r²SCAN on HSE06 geometries gives substitutional Hf on the Al site adjacent to substitutional Si on the Al site in AlN (charge +1, spin 1/2, about C1 symmetry, nucleus: Al with 4 N at 1.87 to 1.95 Å, 3.26 Å from the atom with the most spin) (remark: sensitive to the k-mesh) a quadrupole coupling eQVzz/h of ²⁷Al of 4.01 MHz and a net spin on the atom (in its Voronoi cell) of 0.009 electrons.